crystal	space group	case	functional	result
HfP2S6	No. 43	-	r2SCAN+rVV10 and r2SCAN	phonon frequency ω of the mode with the highest Raman intensity 391 cm⁻¹; percent area of the most intense Raman band 34; differential Raman cross section per unit volume of the strongest line 940 ×10⁻⁹ per cm per sr; spectrally integrated Raman efficiency (all bands) 2800 ×10⁻⁹ per cm per sr; average electronic dielectric constant 4.79
Cr3Al2CoS8	No. 160	300 K	DFT-r2SCAN	single-grain lattice thermal conductivity κl (a axis, 100 nm grain) 6.1 W/mK; lattice thermal conductivity along the b axis within a single 100 nm grain 6.1 W/mK; c-axis lattice thermal conductivity of a single 100 nm grain 5.2 W/mK
InSe3	No. 1	holes	HSE06+SOC	Seebeck coefficient S at T = 900 K and doping concentration 1e+18 cm⁻³ 710 μV/K; Seebeck coefficient S at T = 900 K and doping concentration 1e+19 cm⁻³ 516 μV/K; Seebeck coefficient S at T = 900 K and doping concentration 1e+20 cm⁻³ 318 μV/K; Seebeck coefficient S at T = 900 K and doping concentration 1e+21 cm⁻³ 119 μV/K
Bi2CaSe4	No. 166	-	r2SCAN and r2SCAN+rVV10	static relative permittivity 33
HgAg2GeS4	No. 7	-	DFT-r2SCAN	largest thickness-shear coupling k² 6.7 %; maximum e31,f 0.61 C/m²; energy-harvesting figure of merit FOM_max 3.2 GPa
IrBaNaH6	No. 216	-	DFT-r2SCAN	electron polaron coupling constant α 3.40; e⁻ polaron binding energy 103 meV; polaron mass for electrons 1.3 m₀; mean polar LO phonon energy 29 meV
GaSr2BaO4F	No. 140	-	DFT-r2SCAN	strongest infrared line wavenumber 594 cm⁻¹; intensity of the strongest IR band 794 km/mol; infrared intensity sum 4704 km/mol; highest polar LO phonon frequency 678 cm⁻¹
SnGa4S7	No. 7	-	DFT-r2SCAN	elastic tensor component C44 19.7 GPa; elastic tensor component C55 12.9 GPa; elastic tensor component C66 16.4 GPa; elastic tensor component C15 -0.1 GPa; elastic tensor component C25 -1.0 GPa; elastic tensor component C35 -5.3 GPa